{"compound": "atomic H on the Ru(10-11) surface", "system": "the most weakly bound atom of an adsorbed layer of 10.6 H atoms/nm² (7 per cell), with the others left on the surface, most stable site", "method": "rev-vdW-DF2", "maximum host displacement Δr_max due to all H atoms in the cell [Å]": 0.04, "H-induced host strain energy (supercell total for all H atoms) [eV]": 0.08}